Calculated properties

When the Ti interstitial in Si (charge +2, spin 1, about C3v symmetry, nucleus: Si with 4 Si at 2.35 to 2.36 Å, 5.95 Å from the atom with the most spin, mean of 3 alike) is calculated with PBEsol on HSE06 geometries (remark: the isotropic part lacks core polarization), the ²⁹Si isotropic hf coupling (A_xx + A_yy + A_zz)/3 is -5.72 MHz and the anisotropic HF interaction constant b for ²⁹Si (defined by A∥ = a + 2b) is -0.32 MHz.
We ran r²SCAN on HSE06 geometries on a N–N defect pair (N_i–N_i) in 4H-SiC (P6_3mc) (4H polytype, charge +1, spin 1/2, about C1 symmetry, nucleus: Si with 4 C at 1.85 to 1.90 Å, 2.77 Å from the atom with the most spin) (remark: this charge is never the stable one; the isotropic part lacks core polarization) and found that its ²⁹Si isotropic hf coupling (A_xx + A_yy + A_zz)/3 is -105 MHz and its anisotropic HF interaction constant b for ²⁹Si (defined by A∥ = a + 2b) is -13.7 MHz.
When a vacant Si site in beta-Si3N4 (charge -3, spin 1/2, about Cs symmetry, nucleus: Si with 4 N at 1.66 to 1.76 Å, 3.7 Å from the atom with the most spin, mean of 2 alike) is calculated with r²SCAN on HSE06 geometries (remark: the isotropic part lacks core polarization), the ²⁹Si isotropic hf coupling (A_xx + A_yy + A_zz)/3 is 2.30 MHz and the anisotropic HF interaction constant b for ²⁹Si (defined by A∥ = a + 2b) is -1.31 MHz.
We ran PBEsol on HSE06 geometries on an O–C defect pair (O_i–C_Si) in quartz (SiO2) (P3_221) (charge -1, spin 1/2, about C1 symmetry, nucleus: Si with 5 O at 1.64 to 1.84 Å, 1.64 Å from the atom with the most spin) (remark: this charge is never the stable one; the isotropic part lacks core polarization) and found that its ²⁹Si isotropic hf coupling (A_xx + A_yy + A_zz)/3 is 44.1 MHz and its anisotropic HF interaction constant b for ²⁹Si (defined by A∥ = a + 2b) is -0.94 MHz.
When antisite O on the N sublattice in sinoite (Si2N2O) (charge -2, spin 1/2, about C1 symmetry, nucleus: Si with 1 O at 1.71 Å and 2 N at 1.78 to 1.82 Å, 2.58 Å from the atom with the most spin) is calculated with DD-PBE0 on HSE06 geometries (remark: this charge is never the stable one; the isotropic part lacks core polarization), the ²⁹Si isotropic hf coupling (A_xx + A_yy + A_zz)/3 is 133 MHz and the anisotropic HF interaction constant b for ²⁹Si (defined by A∥ = a + 2b) is -17.1 MHz.